1. FeMn2 [I4/mmm, no. 139]: r2SCAN formation energy 0.1 eV per atom
2. CoFe7 [Im-3m, no. 229]: r2SCAN formation energy -0.1 eV per atom
3. BrCaO2Pu [P2_1/m, no. 11]: r2SCAN+U formation energy -3.1 eV per atom
4. C7H5NO5 [P-1, no. 2]: r2SCAN+rVV10 formation energy -0.4 eV per atom
5. AuInTiZr [P4mm, no. 99]: r2SCAN formation energy -0.4 eV per atom
6. Ba2Nb15O32 [R-3]: r2SCAN formation energy -2.9 eV per atom
7. Cu3Ge5La2 [Ibam, no. 72]: r2SCAN formation energy -0.5 eV per atom
8. Fe3Sn [I4/mmm, no. 139]: r2SCAN formation energy 0.1 eV per atom
9. LiFeN [Pnma]: r2SCAN formation energy -0.4 eV per atom
10. Ba3Sn2Sr [Ibam, no. 72]: r2SCAN formation energy -0.7 eV per atom
11. Al9CaIr2 [P6/mmm, no. 191]: r2SCAN formation energy -0.6 eV per atom
12. BInSc2Zr [P4/mmm, no. 123]: r2SCAN formation energy -0.5 eV per atom
13. Cs3CrF6 [C2/m]: r2SCAN+U formation energy -3.1 eV per atom
14. CsNpO8S2 [P2_1/c, no. 14]: r2SCAN formation energy -2.2 eV per atom
15. NiMnSnTe3 [Cmcm]: r2SCAN+rVV10 formation energy -0.3 eV per atom
16. CaGa4O8Sr [Imm2, no. 44]: r2SCAN formation energy -2.4 eV per atom
17. F6NaRb5 [C2/m, no. 12]: r2SCAN formation energy -2.8 eV per atom
18. Mn4CuZnC2 [P-6m2]: r2SCAN formation energy 0.0 eV per atom
19. Y3Zn8Ga3 [Immm]: r2SCAN formation energy -0.4 eV per atom
20. Cl6HgSbV [P312, no. 149]: r2SCAN+U+rVV10 formation energy -1.0 eV per atom
21. F8Fr3Nb [I-42m, no. 121]: r2SCAN formation energy -3.2 eV per atom
22. AgCu2GaS4 [I-42m, no. 121]: r2SCAN formation energy -0.4 eV per atom
23. B2Ba3O6 [C2/m, no. 12]: r2SCAN formation energy -3.0 eV per atom
24. C14H11CrNO2 [P-1]: r2SCAN+rVV10 formation energy -0.1 eV per atom
25. Ca8AuZn2 [Cm]: r2SCAN formation energy -0.2 eV per atom
26. NaCuRhF6 [P42nm]: r2SCAN formation energy -2.1 eV per atom
27. BrOPaS [R3m, no. 160]: r2SCAN+rVV10 formation energy -2.5 eV per atom
28. AsPRh4 [P4/mmm, no. 123]: r2SCAN formation energy -0.7 eV per atom
29. O8P2TaTl [C2/m, no. 12]: r2SCAN formation energy -2.5 eV per atom
30. NSY2 [P6_3/mmc, no. 194]: r2SCAN formation energy -2.1 eV per atom
31. Ba5Al2As6 [Pbam]: r2SCAN+rVV10 formation energy -1.2 eV per atom
32. GeIrLaO [P4/nmm, no. 129]: r2SCAN formation energy -2.0 eV per atom